Computed values

1. orthorhombic CdCu2SiSe2S2 (Pmn21, #31), temperature: 300: r²SCAN lattice thermal conductivity in its best direction at 300 K by the Boltzmann equation in r2SCAN 3.20 W/(m K), mean lattice thermal conductivity with one isotope of each element at 300 K by the Boltzmann equation in r2SCAN 2.86 W/(m K), share of the heat-carrying phonons' scattering that is by four-phonon collisions at 300 K by the Boltzmann equation in r2SCAN 15.0 %, free path beyond which half of the heat is carried at 300 K by the Boltzmann equation in r2SCAN 116.3 nm, lattice thermal conductivity along a at 300 K by the Boltzmann equation in r2SCAN 3.17 W/(m K), lattice thermal conductivity along b at 300 K by the Boltzmann equation in r2SCAN 2.11 W/(m K)
2. rhombohedral ordered GeTe0.25Se0.75 (R3m, #160): G0W0@r2SCAN, with spin-orbit coupling where it matters, averaged at 300 K, over all directions mean electron mass by G0W0 0.229 mₑ
3. LaNiSi2 (Cmcm): r²SCAN phonon-limited resistivity at 300 K along the best direction in r2SCAN, with any correction for spin-orbit coupling 17.66 μΩ cm
4. tetragonal ordered Mg0.5Cd0.5SnAs2 (I-4, #82): an optimally tuned hybrid with spin-orbit coupling calculated band gap 0.78 eV
5. orthorhombic scandium iridium silicide Sc3IrSi3 (Pnma, #62): r²SCAN volume 17.0 Å³ per atom
6. ZrCoBi (F-43m): r2SCAN+rVV10 density 10.18 g/cm³, energy above competing phases -86 meV/atom, cohesive energy 4.91 eV/atom
7. In4Se3S2 (C2/m): r2SCAN+rVV10 shear modulus 27 GPa, Young's modulus 69 GPa
8. monoclinic lanthanum molybdenum oxide LaMoO4 (C2/c, #15): HSE06 net moment 0.00 μB per atom
9. ferberite (WFeO4): r2SCAN+U calculated Kane energy of the transition across the least direct gap 0.00 eV, calculated height of the onset of absorption above the band gap 0.27 eV, birefringence at 589 nm 0.286, refractive index at 589 nm 2.63 [experimental value: refractive index = 2.305 (ferberite, single listed value for biaxial crystal)]
10. Sr2RhO4 (I41/acd): Meep, on r2SCAN wire-grid extinction ratio at 248 nm 12.8 dB, wire-grid transmittance at 248 nm 63 %
11. monoclinic NbMgLaSrO6 (Pc, #7): r²SCAN shear modulus 81 GPa, Young's modulus 206 GPa
12. orthorhombic yttrium molybdenum nitride YMoN3 (Pna21, #33): HSE06 calculated band gap 2.08 eV
13. orthorhombic barium zinc chloride BaZnCl4(021) (Pbcn, #60): r2SCAN+rVV10 surface energy 0.36 J/m²
14. hexagonal Re-Rh compound Re3Rh(10-13) (P63/mmc, #194): r²SCAN work function 4.63 eV
15. monoclinic NbIBr2Cl (C2/m, #12): r2SCAN+rVV10 calculated least direct gap 1.07 eV
16. Na2ZnSiTe4 (I-42m): r2SCAN+rVV10 density 4.84 g/cm³, energy above competing phases 29 meV/atom, cohesive energy 2.95 eV/atom